DFT results

ZnSe in R-3m, no. 166
functional: HSE06+D3(BJ)
calculated minimum direct energy gap: 2.914 eV
experiment: ZnSe (sphalerite, F-43m): band gap = 2.58 eV (at Γ)

Kr in P63/mmc, no. 194
functional: QSGW
calculated bandgap energy: 12.49 eV
experiment: Kr (solid, Fm-3m): band gap = 11.7 eV

hcp Co in P63/mmc, no. 194
functional: rSCAN
density of electronic states g(E) within roughly 0.2 eV on either side of the Fermi level: 0.819 states/eV per atom
Fermi-surface average of v_F: 3.902 10⁵ m/s
spin polarization P close to the Fermi level: -69.49 %
largest atomic spin magnetic moment: 1.776 Bohr magnetons
experiment: ordered moment = 1.72 μB (for Co, 0 K, neutron diffraction)

WMo4Si3 in I4/mcm, no. 140, [100], [001] shear strain component = +2.25%
functional: r2SCAN
average nearest-neighbor distance: 2.510 Å
minimum distance from Si to its nearest neighbors: 2.468 Å
maximum distance from Si to its first-shell neighbors: 2.852 Å